First-principles data

DFT-HSE06 gives a (110)-oriented surface of tetragonal CuAuPt4 (No. 123) (7.8 Å thick) (remark: doubtful: it includes the strain energy of another functional's geometry) a γ_surf of 1.76 J m-2.